Computed values

Within r2SCAN, a (1 0 0)-oriented surface of orthorhombic Ni3Cu intermetallic [Imm2] (3.7 Å film) (remark: doubtful) is found to have a spin polarization near the Fermi level of -61.36 %.

Within HISS+SOC, tetragonal Ba2Ni3PdP8 (barium nickel palladium phosphide) [P-4m2] is found to have a volume of 18 Å3/atom.

A (1 1 0)-oriented surface of cubic Na2LiRhH6 (sodium lithium rhodium hydride) [Fm-3m] (5.1 Å film) was studied in r2SCAN, where its computed VBM–CBM gap equals 3.6 eV.

Within PBEsol, tetragonal YbAg2Si2 (ytterbium silver silicide) [I4/mmm] is found to have a computed VBM–CBM gap of 0.0 eV.

A neutral Tl vacancy in monoclinic Rb2KTlI4 (rubidium potassium thallium iodide) [P2/m] (32-atom cell, from the pure elements) was studied in SOGGA (remark: doubtful: it includes the strain energy of another functional's geometry), where its formation energy E_f equals 2.0 eV.

Within LDA, a (0001)-oriented surface of hexagonal Li2ZnSi (lithium zinc silicide) [P6_3/mmc] (12.2 Å film) is found to have a density of states N(E) averaged over approximately EF ± 0.2 eV of 0.089 states/eV per atom.

Within GAM, neutral Se on the S site (site 2 of 2) in trigonal TiSn3S2Se6 [P3m1] (36-atom cell, from the pure elements) (remark: doubtful: it includes the strain energy of another functional's geometry) is found to have a formation energy E_f of 0.2 eV.

Within HISS, S-site Se in tetragonal Mg2CuGaS4 (magnesium copper gallium sulfide) [I-42m] (1 in 16) is found to have a computed max. energy gap near EF of 3.603 eV and a computed energy gap between occupied and unoccupied states of 3.603 eV.

Within LDA, tetragonal LaAgCuGe2 (lanthanum silver copper germanide) [I-4m2] is found to have a density of states N(E) averaged over approximately EF ± 0.4 eV of 0.267 states/eV per atom.

A neutral Gd vacancy (site 2 of 2) in monoclinic Gd2ZnO4 (gadolinium zinc oxide) [C2/m] (28-atom cell, from the pure elements) was studied in SOGGA (remark: doubtful: it includes the strain energy of another functional's geometry), where its formation energy E_f equals 12.9 eV.

A (1 1 0)-oriented surface of tetragonal Ti3FeIr2 intermetallic [P4/mmm] (10.3 Å film) was studied in vdW-DF, where its density of states N(E) averaged over approximately EF ± 0.2 eV equals 0.905 states/eV per atom.

Within HSE06, a neutral O vacancy (2-fold site) in monoclinic K2MoO3S [C2/m] (28-atom cell, from the pure elements) is found to have a formation energy E_f of 4.6 eV.

Within PBEsol, a neutral Rh vacancy (next to 3 Ga and 6 U) in hexagonal URhGa intermetallic [P-62m] (27-atom cell, from the pure elements) is found to have a formation energy E_f of 1.9 eV.

A (110)-oriented film of Zr3Te (zirconium telluride) (about 10 Å thick, with S for the outermost Te) was studied in HISS, where its vacuum work function equals 3.5 eV.

orthorhombic Ga3BP4 [Amm2] was studied in r2SCAN, where its lattice constant a equals 3.692 Å, its cell parameter along the b axis equals 7.399 Å and its unit-cell parameter c equals 10.53 Å.

A (0 1 0)-oriented surface of orthorhombic ordered Cd0.2Zn0.8S0.6Te0.4 [Imm2] (8.1 Å film) was studied in PBEsol, where its VBM depth below vacuum equals 4.9 eV.

Within r2SCAN, Ag-site Cd (4-fold site) in tetragonal Ba2PdAg3Sb4 (barium palladium silver antimonide) [P-4m2] (1 in 12) is found to have a lattice constant a of 4.853 Å, a unit-cell parameter c of 11.36 Å, an avg. dopant–NN distance (4 neighbors) of 2.839 Å and a ΔV_atom/V_atom of 0.436 %.

monoclinic WTaAs3 (tungsten tantalum arsenide) [C2/m] was studied in PET-OMat-S (machine-learned potential), where its G_Hill equals 73.72 GPa, its VRH Young's modulus equals 184.0 GPa, its νH equals 0.248, its speed of sound (longitudinal, polycrystalline) equals 4.570 km s⁻¹, its aggregate shear-wave velocity VS equals 2.646 km s⁻¹ and its Debye temperature ΘD from the average sound velocity equals 330.0 K.

Within N12, KVF2Cl2 [P4/mmm] is found to have a computed VBM–CBM gap of 0.0 eV.

C-site O (site 3 of 3) in tetragonal Ti3V3C5N [P4/mmm] (1 in 20) was studied in r2SCAN (remark: doubtful: the cells may be in different spin or electronic states, so their differences needn't come from the stated change), where its lattice constant a equals 2.995 Å, its unit-cell parameter c equals 12.67 Å and its ΔV_atom/V_atom equals 0.396 %.

Within r2SCAN+rVV10, perovskite YTiO3 is found to have a maximum local spin moment of 0.706 μ_B. Measurements on YTiO3 (Pnma) find an ordered moment of 0.77 μB (powder, for Ti, low temperature, neutron diffraction).

Within LDA, Mn-site Co in L12 MnPt3 (1 in 8) (remark: doubtful) is found to have a density of states N(E) averaged over approximately EF ± 0.4 eV of 0.975 states/eV per atom.

Within r2SCAN, Ti-site Mg (next to 8 Mn) in tetragonal Ti4Mn3Fe intermetallic [P4/mmm] (1 in 16) (remark: doubtful) is found to have a density of states N(E) averaged over approximately EF ± 0.4 eV of 0.942 states/eV per atom, a spin polarization near the Fermi level of -43.19 %, a net spin magnetic moment per cell of 19.25 μ_B and a maximum local spin moment of 3.125 μ_B.

A (100)-oriented film of BaMgAu2Zn intermetallic (about 9 Å thick, with Pd for the outermost Au) was studied in HSE06, where its density of states N(E) averaged over approximately EF ± 0.2 eV equals 0.397 states/eV per atom.